Simulation summary

Task: estimate the LAK with a full core hole on r2SCAN geometries result for an O atom (neighbours Ga at 1.83 Å (which has 4 O), Zn at 2.03 Å (4 O), In at 2.10 Å (5 O)) in underdense amorphous InGaZnO4 of density 5.24 g/cm³ (pristine structure from quench run 1, 1 eV line broadening, absolute energy scale set by the measured peak of ZnO) (remark: not checked against measurements; a learned potential made the glass).
Answer: cross section at the 1st of 4 maxima in the O K-edge NEXAFS spectrum 0.95 Mb, absolute height of the 2nd of 4 peaks in the oxygen K-edge absorption spectrum 0.76 Mb, σ_peak (O K-edge XAS, peak 3 of 4) 0.62 Mb and O K-edge XAS peak cross-section (peak 4 of 4) 0.43 Mb